With r²SCAN ΔSCF on r²SCAN+rVV10 geometries, we obtain for a C atom (in C6H18N3Sn; bonded to 3 H and N; C-N 1.45 Å; one of 4 alike) of reacted Sn(NMe2)4 (split into C6H18N3Sn (on In) and C2H6N (on P)) on bare InP (110) substrate (coverage = 0.68/nm2) (remark: not checked against measurements; other products may be lower) a C 1s CLS w.r.t. C coordinated to 3 H and 1 N in a free Sn(NMe2)4 molecule of -0.69 eV, a C 1s core-level shift in the initial-state approximation, referenced to C bonded to 3 H and N in gaseous tetrakis(dimethylamino)tin of 0.35 eV and a ΔE$_{FS}$(C 1s) relative to C bonded to 3 H and N in gaseous Sn(NMe2)4 of -1.04 eV.

With GGA-PBEsol, we obtain for the band of the antisymmetric Ga-N stretch of N bonded to three Ga and Hf (mixed with the symmetric Hf-N stretch of N bonded to three Ga and Hf; the highest in wavenumber of 3 such; one mode per cell) at the reacting site after the step Hf(NMe2)4 → Hf(NMe2)3* + NMe2* on adsorbate-free GaN(10-10) (cell area 1.0 nm²) (remark: not checked against measurements; the product may have lower forms) an IR band intensity per simulation cell (electric field along the surface normal) of 31 km/mol.

With r²SCAN, we obtain for the complex formed by a Ge atom occupying a Zr lattice site and a Ti atom occupying a Zr lattice site in monoclinic zirconium(IV) oxide (q = 0) a net Bader charge of one oxygen atom located 3.1 Å from the centre of the defect of -1.32 e, a net Bader charge of one oxygen atom located 3.4 Å from the centre of the defect of -1.29 e, an average Bader charge of 2 O atoms 3.8 Å from the defect center (lower-valued of 2 types at that distance) of -1.32 e, an O QTAIM charge (single atom, 3.8 Å from the defect centre, higher-valued of 2 site types there) of -1.21 e, a net Bader charge of one zirconium atom located 4.0 Å from the centre of the defect of 2.66 e and a net Bader charge of one oxygen atom located 4.1 Å from the centre of the defect of -1.33 e.

With rev-vdW-DF2, we obtain for a bilayer of ZrSSe (Se-Zr-S from the bottom) on ZrSSe (S-Zr-Se from the bottom) in AbC AbC stacking (stacking sequence read from the bottom up, capital letters denote anions) (remark: not checked against measurements) a valence band maximum with respect to the top-surface vacuum level of -5.964 eV and an E$_{CBM}$ − E$_{vac}$ (top side) of -5.383 eV.

Calculations on HCOOH* on dmpd-precovered Ru(0001) (1.3 dmpd/nm²) (1.59 nm² cell, dmpd: 2,4-dimethylpentadienyl) with RPBE//rev-vdW-DF2 (remark: the same calculation in rev-vdW-DF2 missed its lab check on clean surfaces; the clean surface's cell may differ in width) yield a shift in adsorption energy vs. the clean surface (positive if weaker) of 0.09 eV.

With BEEF-vdW on rev-vdW-DF2 geometries, we obtain for an ordered monolayer of the carboxylic acid C13H23F3O2 (R-COOH → RCOO* + ½ H2, R = 12,12,12-trifluorododecyl) on unmodified tantalum (110) (packing density 4.35 molecules/nm², 1 per supercell) (remark: this kind of calculation missed its lab check; such changes were mostly too negative; a carboxylate has bent over, and binds through its carbon too) a ΔΦ of -0.24 eV.

Calculations on the reaction IrCp(CO)2(g) + 1/2 H2(g) → Ir(s) + CpH(g) + 2 CO(g) with RPBE//rev-vdW-DF2 (remark: this method missed its lab check, putting depositions too far uphill) yield a ΔE$_{rxn}$ (electronic) of 1.24 eV, a free energy of reaction, ΔG$_{r}$, at 200 °C and a partial pressure of 1 bar for each gas of 0.11 eV, a free energy of reaction, ΔG$_{r}$, at 300 °C and a partial pressure of 1 bar for each gas of -0.11 eV and a free energy of reaction, ΔG$_{r}$, at 400 °C and a partial pressure of 1 bar for each gas of -0.33 eV.

With RPBE + harmonic transition-state theory on rescaled r²SCAN geometries and vibrations, we obtain for interstitial Cl diffusion in IrSi (iridium monosilicide) (Pnma) (along [010], the fastest diffusion direction, p(HCl) = p(H$_{2}$) = 1 bar, assuming a dilute solution and no compound formation) (remark: not checked against measurements; the small cell strains the interstitial, raising its energy; the small cell strains the saddle, raising its energy) a log₁₀[Φ/(atoms m⁻¹ s⁻¹)] at 100 °C of -74.8, a log₁₀[Φ/(atoms m⁻¹ s⁻¹)] at 400 °C of -34.0 and a log₁₀[Φ/(atoms m⁻¹ s⁻¹)] at 800 °C of -15.1.

With r²SCAN+rVV10 on r²SCAN geometries, we obtain for yttrium interstitial in amorphous AlN (in charge state +1, mean value across supercells) (remark: not checked against measurements; a learned potential made the glass; a lower path may be missing) a barrier for 10 Å migration out of its deepest site of 4.45 eV.

With PBEsol ΔSCF on r²SCAN+rVV10 geometries, we obtain for an O atom (in CH3O; bonded to C, and to Si of the surface) of reacted MeOH (split into CH3O (on Si) and H (on C)) on clean (11-20) surface of the 4H polytype of SiC (coverage = 0.93/nm2) (remark: not checked against measurements; other products may be lower) an O 1s core-electron binding energy shift (ΔCEBE) relative to O bonded to H and C in an isolated methanol molecule of -2.41 eV.

With optB86b-vdW on r²SCAN geometries, we obtain for a Sc atom occupying an Al lattice site in NiAl (nickel monoaluminide) (Pm-3m) (element-rich limits at μ$_{i}$ = μ$_{i}$(pure element) or where a vacancy formation energy reaches zero, other compounds neglected) (remark: not checked against measurements) a Sc impurity formation energy in the Ni-rich limit, referenced to bulk Sc of -0.89 eV and a Sc impurity formation energy in the Al-rich limit, referenced to bulk Sc of 0.17 eV.

With binary-encounter-Bethe (BEB) theory on Hartree-Fock orbitals with an ωB97M-V threshold, we obtain for gaseous NiOF (name: fluorooxonickel) (remark: not checked against measurements; its ionization threshold is unsure) an electron-impact total ionization cross section (TICS) at 12 eV of 0.00226 Å² and an electron-impact total ionization cross section (TICS) at 15 eV of 0.166 Å².